Relaxed structures from a DFT study of interstitial H near the interface of amorphous Al2O3 on monolayer MoS2

They can include metastable forms and reference structures, such as a clean host or a free molecule. Learned potentials proposed many of the starting structures, and made any amorphous part.

A periodic cell (Al60H9Mo16O94S32, net moment 1 μB), relaxed in r2SCAN+rVV10:
211
Lattice="12.6898 0 0 0 10.9897 0 0 0 19.6064" pbc="T T T"
H 9.911 6.08 0.333
S 9.916 7.059 1.316
S 3.587 1.678 1.516
S 6.75 1.672 1.515
S 9.923 1.667 1.53
S 1.99 4.414 1.53
S 5.16 4.417 1.502
S 8.324 4.392 1.492
S 11.531 4.39 1.493
S 0.428 7.183 1.467
S 3.591 7.168 1.494
S 6.737 7.184 1.493
S 2.015 9.918 1.52
S 5.176 9.923 1.512
S 8.349 9.926 1.534
S 11.468 9.925 1.546
S 0.386 1.684 1.589
Mo 8.338 6.243 3.009
Mo 1.998 6.261 3.047
Mo 11.514 6.252 2.994
Mo 0.393 8.999 3.046
Mo 2.004 0.767 3.077
Mo 5.168 0.763 3.075
Mo 8.326 0.769 3.087
Mo 11.506 0.762 3.106
Mo 0.409 3.526 3.105
Mo 3.583 3.509 3.077
Mo 6.745 3.507 3.068
Mo 9.927 3.517 3.062
Mo 5.168 6.248 3.057
Mo 3.598 8.99 3.063
Mo 6.761 9.006 3.069
Mo 9.916 9.065 3.153
S 3.587 1.674 4.628
S 6.742 1.69 4.642
S 9.917 1.702 4.634
S 5.168 4.427 4.631
S 8.339 4.444 4.61
S 2.003 4.452 4.638
S 11.499 4.479 4.601
S 0.395 7.167 4.587
S 3.584 7.162 4.619
S 6.768 7.16 4.603
S 9.93 7.164 4.562
S 1.988 9.891 4.58
S 5.17 9.915 4.629
S 0.416 1.687 4.655
S 8.312 9.942 4.675
S 11.537 9.926 4.669
H 1.968 10.629 6.575
H 8.36 6.934 6.748
H 9.056 1.984 7.056
H 3.221 2.324 7.302
O 2.249 2.632 7.347
O 11.394 3.512 7.313
O 2.293 10.902 7.447
O 10.555 9.148 7.643
O 11.661 6.585 7.678
O 8.53 6.88 7.7
O 12.357 0.642 7.821
O 4.723 2.034 7.769
O 0.763 8.897 7.847
O 9.462 1.647 7.86
O 6.65 4.553 7.997
O 1.082 5.343 8.048
O 3.861 4.784 8.099
Al 12.013 4.895 8.101
Al 1.35 1.309 8.218
Al 11.259 2.031 8.161
Al 10.238 7.552 8.174
Al 12.005 9.872 8.207
Al 0.783 7.145 8.287
O 2.74 7.571 8.306
Al 5.256 3.602 8.394
O 4.555 9.886 8.43
Al 2.204 4.053 8.465
Al 2.535 9.375 8.46
Al 7.133 6.069 8.596
O 5.626 7.131 8.578
Al 5.165 0.607 8.686
Al 3.967 6.411 8.758
O 6.836 1.073 9.117
O 0.507 2.764 9.201
Al 8.552 1.405 9.389
Al 5.539 8.723 9.368
O 2.371 1.103 9.658
O 11.582 4.839 9.839
O 10.886 1.933 9.926
O 10.115 7.229 9.883
O 0.254 7.315 9.995
O 12.028 9.902 9.995
O 9.375 0.044 10.158
O 5.266 3.389 10.191
O 2.635 3.761 10.154
O 6.905 9.345 10.236
O 2.177 9.649 10.23
O 7.612 6.189 10.301
O 4.87 0.543 10.5
O 3.714 6.162 10.519
Al 1.625 2.383 10.646
O 8.03 2.574 10.631
Al 11.793 3.286 10.664
Al 11.542 6.412 10.739
Al 11.23 0.29 10.803
Al 3.138 0.143 10.949
Al 6.212 1.923 10.857
O 4.669 8.565 10.893
Al 0.592 8.855 10.898
Al 4.004 4.451 11.106
Al 8.245 10.106 11.08
Al 8.945 7.149 11.302
O 0.171 0.915 11.386
Al 3.436 7.556 11.636
Al 5.645 9.949 11.749
O 0.503 3.246 11.832
Al 6.85 5.611 11.775
O 9.179 8.837 11.835
O 7.071 0.18 11.993
O 10.571 3.542 12.019
O 2.624 1.672 12.14
Al 8.855 3.128 12.056
O 10.252 6.237 12.091
O 1.776 7.937 12.136
O 12.583 5.71 12.245
O 5.331 4.968 12.286
O 12.067 8.429 12.313
O 3.923 10.348 12.424
O 10.652 10.839 12.496
O 5.884 2.284 12.625
O 2.884 4.391 12.639
O 7.724 4.321 12.678
O 7.752 6.802 12.727
Al 0.767 1.542 12.91
Al 10.559 9.12 13.01
Al 1.016 4.438 13.089
Al 10.962 4.948 13.083
Al 0.473 7.179 13.13
O 8.839 1.811 13.2
O 6.226 9.027 13.19
O 4.026 7.134 13.32
Al 7.101 1.253 13.619
Al 3.223 2.711 13.616
Al 10.336 1.058 13.709
Al 6.102 3.824 13.688
O 1.431 0.037 13.796
Al 3.169 10.827 13.879
Al 3.398 5.602 14.018
O 12.019 1.556 14.085
O 1.493 2.863 14.134
Al 8.128 5.741 14.095
O 1.567 5.888 14.146
Al 4.933 8.395 14.172
O 12.197 4.356 14.304
O 9.659 4.815 14.306
O 4.353 3.892 14.485
O 9.489 8.661 14.461
O 3.76 1.3 14.664
O 12.101 7.161 14.668
O 6.897 2.627 14.822
O 6.577 5.263 14.803
Al 7.513 9.147 14.759
O 6.97 10.911 14.805
O 3.682 9.498 14.941
O 11.736 9.764 14.932
Al 0.282 10.961 15.111
O 9.796 0.442 15.218
Al 12.614 2.842 15.384
O 6.052 8.245 15.505
Al 0.081 5.653 15.662
O 8.491 6.586 15.707
Al 10.162 7.138 15.741
O 3.663 5.878 15.816
Al 9.936 4.356 16.029
Al 12.561 8.39 15.999
Al 10.06 9.808 16.029
O 10.828 2.828 16.228
O 1.173 9.642 16.223
O 0.532 1.308 16.262
Al 4.446 4.343 16.251
Al 4.109 1.446 16.415
O 11.033 5.68 16.404
O 8.273 9.63 16.431
O 0.702 4.127 16.477
Al 2.911 9.536 16.523
Al 7.096 0.03 16.648
Al 7.049 2.765 16.589
Al 7.124 5.524 16.587
O 0.989 7.015 16.619
Al 9.878 1.406 16.685
O 3.381 3.022 16.822
O 8.366 4.146 16.782
O 10.915 8.351 16.777
O 5.764 1.328 16.887
O 5.936 4.103 17.05
O 8.188 1.452 17.146
Al 2.663 6.628 17.118
O 3.041 0.21 17.215
Al 5.605 8.086 17.199
O 3.669 8.148 17.334
O 10.598 0.008 17.485
Al 1.994 3.83 17.62
Al 1.386 0.79 17.687
O 6.367 6.662 17.684
O 5.977 9.798 17.696
H 11.37 10.873 18.069
O 2.647 5.298 18.21
H 5.468 10.236 18.388
O 1.548 2.368 18.561
O 0.358 10.847 18.707
H 0.553 9.965 19.026
H 1.028 2.374 19.387

A periodic cell (Al60H9Mo16O94S32, net moment 1 μB), relaxed in r2SCAN+rVV10:
211
Lattice="12.6898 0 0 0 10.9897 0 0 0 19.6064" pbc="T T T"
H 8.207 4.502 0.244
S 3.495 1.75 1.504
S 6.658 1.739 1.488
S 9.851 1.683 1.467
S 1.901 4.486 1.527
S 5.059 4.5 1.493
S 11.47 4.485 1.484
S 0.331 7.234 1.478
S 3.491 7.237 1.501
S 6.604 7.29 1.468
S 9.838 7.261 1.49
S 1.927 9.975 1.521
S 5.063 9.999 1.501
S 8.236 9.986 1.501
S 11.403 9.966 1.507
S 0.302 1.743 1.57
S 8.282 4.52 1.602
Mo 8.248 0.829 3.049
Mo 9.924 3.483 3.032
Mo 6.628 3.562 3.045
Mo 11.44 6.32 3.033
Mo 8.177 6.446 3.037
Mo 0.307 9.053 3.046
Mo 1.915 0.831 3.064
Mo 5.077 0.835 3.057
Mo 11.41 0.793 3.069
Mo 0.326 3.582 3.092
Mo 3.494 3.58 3.067
Mo 1.906 6.329 3.057
Mo 5.075 6.329 3.061
Mo 3.503 9.062 3.066
Mo 6.638 9.085 3.061
Mo 9.829 9.075 3.063
S 8.288 4.514 4.526
S 0.318 1.73 4.633
S 3.501 1.744 4.613
S 9.84 1.717 4.623
S 6.666 1.754 4.615
S 1.916 4.504 4.635
S 5.084 4.489 4.623
S 11.424 4.517 4.6
S 0.315 7.231 4.608
S 3.488 7.232 4.625
S 9.843 7.237 4.598
S 6.629 7.274 4.645
S 1.891 9.965 4.579
S 5.069 10.006 4.627
S 8.239 9.994 4.618
S 11.422 9.961 4.625
H 1.995 10.615 6.583
H 8.409 6.897 6.754
H 9.088 1.954 7.057
H 3.242 2.311 7.306
O 11.424 3.497 7.319
O 2.272 2.618 7.355
O 2.323 10.885 7.457
O 11.684 6.571 7.688
O 8.559 6.86 7.71
O 10.582 9.135 7.656
O 12.386 0.626 7.828
O 4.747 2.019 7.777
O 9.492 1.629 7.867
O 0.79 8.882 7.857
O 6.673 4.538 8.005
O 3.885 4.769 8.108
Al 12.037 4.881 8.108
O 1.106 5.329 8.059
Al 1.377 1.292 8.226
Al 11.288 2.016 8.167
Al 10.263 7.539 8.185
Al 12.033 9.858 8.216
Al 0.808 7.13 8.297
O 2.765 7.555 8.318
Al 5.28 3.586 8.401
O 4.583 9.87 8.44
Al 2.227 4.039 8.474
Al 2.561 9.359 8.469
Al 7.159 6.053 8.603
O 5.652 7.116 8.588
Al 5.191 0.592 8.693
Al 3.993 6.396 8.768
O 6.862 1.055 9.122
O 0.532 2.748 9.21
Al 8.579 1.387 9.394
Al 5.568 8.708 9.379
O 2.397 1.088 9.667
O 11.606 4.824 9.847
O 10.911 1.918 9.932
O 10.141 7.216 9.896
O 0.28 7.3 10.005
O 12.056 9.888 10.004
O 9.401 0.028 10.167
O 5.291 3.374 10.2
O 2.66 3.746 10.163
O 6.934 9.328 10.249
O 2.205 9.633 10.24
O 7.638 6.174 10.308
O 4.897 0.529 10.508
O 3.74 6.146 10.529
O 8.055 2.557 10.636
Al 1.65 2.366 10.654
Al 11.819 3.27 10.67
Al 11.567 6.396 10.75
Al 11.256 0.275 10.811
Al 6.238 1.908 10.864
O 4.697 8.549 10.904
Al 0.618 8.84 10.907
Al 3.166 0.128 10.957
Al 4.029 4.435 11.114
Al 8.274 10.09 11.091
Al 8.971 7.136 11.313
O 0.196 0.901 11.393
Al 3.462 7.541 11.644
O 0.528 3.231 11.84
Al 6.873 5.596 11.78
Al 5.673 9.931 11.76
O 9.208 8.822 11.85
O 7.098 0.162 12.004
O 10.597 3.524 12.026
O 2.651 1.656 12.149
Al 8.88 3.112 12.06
O 10.274 6.219 12.103
O 1.802 7.922 12.145
O 5.355 4.952 12.296
O 12.607 5.694 12.253
O 12.093 8.414 12.321
O 3.951 10.333 12.433
O 10.678 10.825 12.503
O 5.91 2.268 12.634
O 2.911 4.374 12.648
O 7.749 4.306 12.681
O 7.774 6.787 12.734
Al 0.791 1.528 12.918
Al 10.59 9.108 13.026
Al 1.041 4.423 13.096
Al 10.985 4.928 13.094
Al 0.5 7.163 13.138
O 8.862 1.797 13.205
O 6.252 9.011 13.204
O 4.052 7.119 13.328
Al 7.127 1.237 13.626
Al 3.247 2.695 13.625
Al 10.36 1.045 13.714
Al 6.126 3.808 13.694
O 1.455 0.022 13.802
Al 3.192 10.811 13.886
Al 3.425 5.586 14.024
O 12.042 1.544 14.091
O 1.517 2.849 14.143
Al 8.156 5.722 14.096
O 1.594 5.871 14.154
Al 4.957 8.379 14.183
O 12.221 4.341 14.312
O 9.678 4.785 14.316
O 4.378 3.875 14.496
O 9.511 8.645 14.474
O 3.784 1.283 14.672
O 12.132 7.148 14.675
O 6.928 2.614 14.83
O 6.605 5.245 14.808
Al 7.534 9.134 14.766
O 6.991 10.898 14.815
O 3.706 9.483 14.95
O 11.756 9.75 14.93
Al 0.305 10.945 15.114
O 9.815 0.428 15.222
Al 12.637 2.828 15.391
O 6.076 8.226 15.517
Al 0.105 5.639 15.668
O 8.515 6.564 15.712
O 3.693 5.866 15.821
Al 10.182 7.127 15.756
Al 9.957 4.344 16.043
Al 12.586 8.374 16.004
Al 10.081 9.795 16.035
O 10.847 2.815 16.239
O 1.196 9.626 16.224
O 0.553 1.293 16.265
Al 4.463 4.327 16.265
Al 4.129 1.427 16.423
O 11.056 5.668 16.406
O 8.294 9.615 16.44
O 0.724 4.113 16.486
Al 2.932 9.519 16.53
Al 7.067 2.747 16.595
Al 7.146 5.514 16.584
O 1.016 6.999 16.628
Al 7.118 0.013 16.658
Al 9.899 1.39 16.689
O 3.401 3.002 16.831
O 8.391 4.138 16.821
O 10.941 8.342 16.782
O 5.785 1.313 16.895
O 5.959 4.089 17.058
Al 2.689 6.612 17.123
O 3.059 0.193 17.225
O 8.209 1.44 17.157
Al 5.63 8.069 17.212
O 3.695 8.133 17.342
O 10.615 10.982 17.489
Al 2.014 3.813 17.628
Al 1.404 0.777 17.692
O 6.396 6.643 17.696
O 6 9.782 17.709
H 11.395 10.857 18.065
O 2.687 5.277 18.208
H 5.487 10.218 18.399
O 1.563 2.354 18.568
O 0.356 10.833 18.692
H 0.558 9.964 19.04
H 1.018 2.364 19.379

A periodic cell (Al60H9Mo16O94S32, net moment 1 μB), relaxed in r2SCAN+rVV10:
211
Lattice="12.6898 0 0 0 10.9897 0 0 0 19.6064" pbc="T T T"
H 8.894 7.739 0.322
S 9.743 7.254 1.312
S 3.518 1.693 1.509
S 6.674 1.696 1.492
S 9.858 1.696 1.492
S 1.918 4.433 1.544
S 5.084 4.436 1.498
S 8.265 4.422 1.47
S 11.465 4.444 1.506
S 0.348 7.173 1.496
S 3.513 7.178 1.503
S 6.645 7.192 1.487
S 1.952 9.921 1.522
S 5.093 9.934 1.502
S 11.434 9.942 1.491
S 8.244 9.96 1.479
S 0.325 1.707 1.574
Mo 8.263 0.783 3.046
Mo 6.682 3.527 3.048
Mo 9.861 3.537 3.04
Mo 8.257 6.275 2.996
Mo 0.324 9.007 3.04
Mo 9.836 9.029 3.01
Mo 1.936 0.776 3.068
Mo 5.101 0.775 3.061
Mo 11.431 0.767 3.066
Mo 0.337 3.531 3.108
Mo 3.517 3.519 3.077
Mo 1.938 6.275 3.072
Mo 5.095 6.262 3.062
Mo 11.489 6.251 3.096
Mo 3.53 9.001 3.069
Mo 6.684 9.022 3.052
S 9.853 7.188 4.547
S 0.335 1.676 4.64
S 3.524 1.68 4.62
S 6.69 1.699 4.614
S 9.846 1.705 4.6
S 1.938 4.45 4.645
S 5.11 4.433 4.626
S 11.431 4.45 4.629
S 8.275 4.457 4.587
S 0.356 7.194 4.635
S 3.526 7.177 4.635
S 6.704 7.179 4.599
S 1.913 9.908 4.579
S 5.11 9.934 4.624
S 8.279 9.933 4.602
S 11.425 9.915 4.598
H 1.983 10.621 6.583
H 8.382 6.96 6.759
H 9.089 1.965 7.059
H 3.242 2.322 7.306
O 11.417 3.508 7.331
O 2.271 2.628 7.355
O 2.318 10.896 7.451
O 11.682 6.581 7.688
O 8.552 6.884 7.71
O 10.581 9.145 7.653
O 12.383 0.635 7.831
O 4.747 2.031 7.776
O 9.492 1.636 7.868
O 0.788 8.894 7.858
O 6.673 4.551 8.004
O 3.884 4.781 8.107
Al 12.036 4.892 8.114
O 1.105 5.339 8.059
Al 1.376 1.303 8.226
Al 11.288 2.025 8.175
Al 10.261 7.55 8.185
Al 12.03 9.868 8.219
Al 0.808 7.142 8.296
O 2.764 7.568 8.316
Al 5.28 3.599 8.401
O 4.58 9.884 8.44
Al 2.228 4.05 8.473
Al 2.559 9.371 8.469
Al 7.157 6.067 8.604
O 5.65 7.129 8.587
Al 5.19 0.605 8.694
Al 3.991 6.408 8.768
O 6.861 1.069 9.123
O 0.53 2.757 9.211
Al 8.578 1.399 9.396
Al 5.564 8.721 9.378
O 2.397 1.099 9.666
O 10.91 1.928 9.938
O 11.608 4.836 9.852
O 10.14 7.224 9.894
O 0.279 7.312 10.005
O 12.053 9.898 10.006
O 9.4 0.039 10.167
O 5.291 3.386 10.199
O 2.659 3.757 10.162
O 6.93 9.342 10.246
O 2.203 9.646 10.239
O 7.637 6.184 10.309
O 4.896 0.541 10.508
O 3.739 6.158 10.528
O 8.055 2.569 10.639
Al 1.65 2.377 10.654
Al 11.818 3.282 10.674
Al 11.255 0.285 10.814
Al 11.568 6.409 10.75
Al 6.237 1.92 10.865
O 4.694 8.561 10.903
Al 0.618 8.851 10.908
Al 3.165 0.139 10.957
Al 4.029 4.447 11.114
Al 8.27 10.102 11.089
Al 8.97 7.144 11.311
O 0.197 0.91 11.395
Al 3.462 7.552 11.645
O 0.528 3.242 11.841
Al 6.875 5.606 11.783
O 9.204 8.832 11.844
Al 5.671 9.944 11.759
O 7.096 0.175 12.003
O 10.596 3.538 12.028
O 2.65 1.667 12.148
Al 8.88 3.123 12.064
O 10.277 6.234 12.102
O 1.802 7.934 12.146
O 5.356 4.963 12.295
O 12.609 5.707 12.255
O 12.092 8.426 12.322
O 3.95 10.345 12.433
O 10.677 10.835 12.506
O 5.909 2.281 12.634
O 2.91 4.386 12.647
O 7.749 4.316 12.685
O 7.777 6.797 12.735
Al 0.792 1.538 12.919
Al 10.582 9.115 13.017
Al 1.042 4.434 13.097
Al 10.987 4.943 13.093
Al 0.5 7.176 13.14
O 8.864 1.807 13.209
O 6.253 9.022 13.201
O 4.052 7.13 13.329
Al 7.126 1.249 13.628
Al 3.249 2.707 13.624
Al 10.362 1.055 13.719
Al 6.127 3.82 13.697
O 1.458 0.032 13.804
Al 3.195 10.822 13.888
Al 3.425 5.597 14.027
O 12.044 1.553 14.093
O 1.519 2.859 14.143
Al 8.155 5.736 14.103
O 1.594 5.884 14.156
Al 4.96 8.39 14.181
O 12.223 4.352 14.312
O 9.684 4.808 14.315
O 4.377 3.889 14.495
O 9.515 8.661 14.47
O 3.786 1.296 14.672
O 12.13 7.161 14.678
O 6.921 2.622 14.832
O 6.603 5.26 14.811
Al 7.539 9.143 14.769
O 6.997 10.907 14.815
O 3.71 9.494 14.95
O 11.76 9.763 14.947
Al 0.309 10.958 15.119
O 9.82 0.44 15.228
Al 12.64 2.839 15.392
O 6.078 8.24 15.515
Al 0.107 5.65 15.671
O 8.518 6.584 15.714
O 3.691 5.877 15.825
Al 10.189 7.134 15.751
Al 9.963 4.352 16.04
Al 12.588 8.387 16.01
Al 10.086 9.806 16.037
O 10.855 2.824 16.238
O 1.202 9.637 16.23
O 0.56 1.306 16.269
Al 4.469 4.339 16.263
Al 4.135 1.442 16.423
O 11.06 5.677 16.408
O 8.299 9.626 16.444
O 0.729 4.124 16.485
Al 2.938 9.531 16.531
Al 7.075 2.763 16.598
Al 7.152 5.522 16.595
O 1.017 7.011 16.63
Al 7.122 0.028 16.658
Al 9.902 1.404 16.695
O 3.406 3.017 16.832
O 8.391 4.142 16.788
O 10.939 8.349 16.788
O 5.789 1.324 16.896
O 5.961 4.103 17.059
Al 2.69 6.624 17.127
O 3.067 0.206 17.225
O 8.213 1.449 17.157
Al 5.633 8.083 17.209
O 3.699 8.145 17.343
O 10.618 0.004 17.499
Al 2.019 3.827 17.63
Al 1.413 0.79 17.694
O 6.409 6.666 17.698
O 6.006 9.795 17.709
H 11.403 10.873 18.068
O 2.681 5.293 18.216
H 5.482 10.237 18.387
O 1.569 2.367 18.57
O 0.377 10.842 18.701
H 0.578 9.961 19.019
H 1.024 2.377 19.381

A periodic cell (Al60H9Mo16O94S32, charge -1), relaxed in r2SCAN+rVV10:
211
Lattice="12.6898 0 0 0 10.9897 0 0 0 19.6064" pbc="T T T"
H 9.895 5.943 0.331
S 9.894 7.043 1.21
S 3.564 1.741 1.52
S 6.733 1.723 1.514
S 9.9 1.712 1.536
S 8.305 4.444 1.481
S 11.503 4.447 1.485
S 1.96 4.475 1.527
S 5.141 4.479 1.5
S 3.569 7.233 1.495
S 0.398 7.257 1.47
S 6.72 7.259 1.492
S 1.982 9.984 1.535
S 5.164 9.987 1.514
S 0.355 1.736 1.589
S 8.357 9.957 1.556
S 11.414 9.957 1.569
Mo 1.971 6.323 3.044
Mo 8.35 6.313 2.98
Mo 11.455 6.325 2.97
Mo 1.98 0.833 3.083
Mo 5.147 0.825 3.076
Mo 8.304 0.822 3.096
Mo 11.48 0.816 3.119
Mo 0.385 3.583 3.102
Mo 3.559 3.576 3.073
Mo 6.723 3.564 3.066
Mo 9.902 3.571 3.054
Mo 5.151 6.311 3.051
Mo 0.358 9.072 3.066
Mo 3.578 9.058 3.062
Mo 6.745 9.082 3.083
Mo 9.891 9.106 3.215
S 3.568 1.743 4.626
S 6.72 1.754 4.644
S 9.89 1.766 4.637
S 1.977 4.517 4.633
S 5.149 4.494 4.624
S 8.32 4.515 4.592
S 11.469 4.55 4.584
S 0.362 7.224 4.585
S 3.562 7.225 4.609
S 6.756 7.219 4.597
S 9.902 7.202 4.587
S 1.969 9.956 4.585
S 5.145 9.979 4.634
S 0.392 1.752 4.66
S 8.279 10.008 4.697
S 11.518 9.992 4.693
H 2.029 10.644 6.564
H 8.402 6.875 6.739
H 9.042 1.802 6.993
H 3.216 2.313 7.296
O 11.407 3.493 7.317
O 2.249 2.623 7.359
O 2.3 10.895 7.464
O 11.672 6.571 7.693
O 8.545 6.858 7.699
O 10.557 9.137 7.668
O 12.359 0.63 7.83
O 9.453 1.598 7.84
O 4.729 2.025 7.782
O 0.77 8.883 7.861
O 6.662 4.54 8.012
Al 11.232 2.002 8.127
O 3.874 4.777 8.101
Al 12.021 4.876 8.1
O 1.091 5.33 8.057
Al 1.347 1.3 8.226
Al 10.245 7.535 8.175
Al 12.013 9.86 8.208
Al 0.785 7.13 8.287
O 2.748 7.56 8.316
Al 5.266 3.591 8.394
O 4.569 9.875 8.433
Al 2.22 4.049 8.463
Al 2.534 9.362 8.46
Al 7.147 6.06 8.594
O 5.639 7.122 8.581
Al 5.176 0.594 8.682
Al 3.981 6.404 8.756
O 6.846 1.054 9.12
O 0.517 2.755 9.223
Al 8.566 1.385 9.386
Al 5.552 8.713 9.367
O 2.372 1.092 9.667
O 11.591 4.815 9.84
O 10.866 1.919 9.896
O 10.125 7.211 9.888
O 0.262 7.297 10.001
O 12.039 9.891 10.001
O 9.379 0.022 10.164
O 5.28 3.38 10.194
O 2.655 3.757 10.152
O 6.917 9.329 10.244
O 2.184 9.637 10.235
O 7.622 6.181 10.302
O 4.88 0.532 10.5
O 3.731 6.152 10.52
Al 1.647 2.385 10.648
O 8.041 2.557 10.627
Al 11.816 3.246 10.642
Al 11.551 6.385 10.736
Al 11.222 0.276 10.797
Al 3.149 0.131 10.946
Al 6.223 1.911 10.853
O 4.678 8.555 10.892
Al 0.597 8.838 10.899
Al 4.021 4.442 11.107
Al 8.258 10.084 11.093
Al 8.961 7.135 11.307
O 0.142 0.932 11.382
Al 3.446 7.546 11.633
Al 5.654 9.936 11.748
O 0.521 3.243 11.833
Al 6.862 5.597 11.774
O 9.198 8.82 11.848
O 7.081 0.163 11.998
Al 8.869 3.111 12.049
O 10.59 3.509 12.012
O 2.632 1.662 12.137
O 10.26 6.206 12.088
O 1.786 7.921 12.136
O 12.592 5.696 12.247
O 5.342 4.957 12.291
O 12.08 8.419 12.32
O 3.933 10.338 12.422
O 10.653 10.829 12.495
O 5.892 2.27 12.622
O 2.899 4.376 12.638
O 7.735 4.303 12.669
O 7.765 6.785 12.729
Al 0.764 1.541 12.903
Al 10.582 9.117 13.035
Al 1.028 4.428 13.092
Al 10.974 4.918 13.078
Al 0.483 7.164 13.132
O 8.843 1.799 13.196
O 6.236 9.009 13.187
O 4.037 7.124 13.315
Al 7.108 1.237 13.618
Al 3.23 2.697 13.618
Al 10.341 1.049 13.708
Al 6.108 3.808 13.69
O 1.432 0.028 13.769
Al 3.169 10.812 13.874
Al 3.414 5.588 14.014
O 12.022 1.549 14.08
O 1.501 2.85 14.136
Al 8.142 5.717 14.092
O 1.582 5.874 14.143
Al 4.941 8.384 14.171
O 12.208 4.338 14.305
O 9.668 4.782 14.301
O 4.358 3.877 14.491
O 9.485 8.642 14.465
O 3.763 1.283 14.659
O 12.113 7.14 14.668
O 6.904 2.608 14.819
O 6.589 5.245 14.794
Al 7.52 9.132 14.759
O 6.973 10.895 14.804
O 3.698 9.491 14.936
O 11.724 9.746 14.902
Al 0.292 10.927 15.092
O 9.793 0.429 15.212
Al 12.619 2.817 15.386
O 6.058 8.235 15.505
Al 0.082 5.63 15.667
O 8.498 6.558 15.705
Al 10.162 7.12 15.749
O 3.677 5.874 15.803
Al 9.937 4.334 16.03
Al 12.568 8.365 15.998
Al 10.06 9.794 16.027
O 1.191 9.596 16.136
O 10.831 2.807 16.228
O 0.534 1.274 16.251
Al 4.429 4.33 16.269
Al 4.107 1.421 16.413
O 11.034 5.66 16.399
O 8.275 9.613 16.429
O 0.703 4.103 16.482
Al 2.91 9.518 16.514
Al 7.047 2.742 16.587
Al 7.123 5.498 16.581
O 0.991 6.983 16.625
Al 7.094 0.009 16.652
Al 9.879 1.384 16.688
O 3.373 2.993 16.815
O 8.365 4.121 16.774
O 10.922 8.337 16.766
O 5.764 1.308 16.878
O 5.933 4.08 17.038
O 8.188 1.43 17.143
Al 2.671 6.612 17.109
O 3.028 0.191 17.203
Al 5.605 8.067 17.199
O 3.671 8.132 17.32
O 10.601 10.97 17.47
Al 1.995 3.805 17.627
Al 1.38 0.782 17.693
O 6.358 6.635 17.667
O 5.976 9.776 17.697
H 11.369 10.816 18.058
O 2.695 5.265 18.174
H 5.54 10.176 18.46
O 1.546 2.35 18.568
O 0.336 10.743 18.58
H 1.035 2.351 19.406
H 0.559 10.235 19.363
